Compound; Space group; Case; Theory; Remark; Isotropic hyperfine coupling constant of ⁶⁷Zn [MHz]; Axial hyperfine parameter b(⁶⁷Zn) (where A∥ = a + 2b) [MHz]
monoclinic GaInO4Zn; #10; N-Zn pair (NO–ZnGa), Ga and Zn ordered in rows, charge +1, spin 1/2, on the O site with 2 Ga and 2 Zn at a mean 1.99 Å, about Cs symmetry, nucleus: Zn with 4 O at 1.91 to 2.01 Å, part of the defect, 3.16 Å from the atom with the most spin; DD-PBE0 on HSE06 geometries; "this charge is never the stable one; the isotropic part lacks core polarization"; -0.27; 0.10
wurtzite ZnO; P63mc; vacancy of Zn, charge 0, spin 1, about Cs symmetry, nucleus: Zn with 4 O at 1.93 to 2.01 Å, 2.01 Å from the atom with the most spin, mean of 2 alike; PBEsol on HSE06 geometries; the isotropic part lacks core polarization; -7.04; 1.05
Si-I; -; Ge-Zn pair (GeSi–ZnSi), charge -1, spin 1/2, about Cs symmetry, nucleus: Zn with 3 Si at 2.35 Å and 1 Ge at 2.55 Å, part of the defect, 2.55 Å from the atom with the most spin; HSE06; "sensitive to the k-mesh; the isotropic part lacks core polarization"; -11.0; 9.70